Calculated properties

formula, system, theory, remark, shortest bond from adsorbate O to surface Ni [Å]
adsorbed O2 on bare Ni(100), "intact molecule, surface coverage 1.04 nm^-2", rev-vdW-DF2, "at best metastable, as a reacted form is lower in r2SCAN+rVV10", 2.05